Calculated properties

| Crystal | Space group | Case | Method | Result |
|---|---|---|---|---|
| Fe2CoPt2Ni3 | P4mm | Cu replacing Co, substitution level 1/4 | DFT (r2SCAN) | density of states within about 0.4 eV of the Fermi level 0.662 states/eV per atom; spin polarisation near the Fermi level -54.43 %; net spin moment of the cell 42.22 μB; largest spin moment on one atom 3.248 μB |
| Ti4AgC3 | P63/mmc | - | HSE12 | density of states within about 0.4 eV of the Fermi level 0.261 states/eV per atom |
| NbW2Se6 | Cm | - | optB88-vdW | density of states within about 0.4 eV of the Fermi level 0.402 states/eV per atom |
| InNiGe | F-43m | - | optB86b-vdW | density of states within about 0.4 eV of the Fermi level 0.377 states/eV per atom |